bare RuAl (110) substrate, O atom (bonded to H, and to Al and 2 Ru of the surface) of intact adsorbed OH, adsorbate coverage of 1.00 per nm² | r2SCAN ΔSCF on r2SCAN+rVV10 geometries (remark: its lab check passed, but had no case like this) | O 1s core-level binding energy relative to E_F (calibrated against one experimental peak): 532.17 eV
dissociative electron attachment to gas-phase IrCl(PF3) yielding Cl⁻ and Ir(PF3) | r2SCAN-D4//ωB97X-D3(BJ) (remark: not checked against measurements) | 0 K thermochemical limit for the reaction: -0.07 eV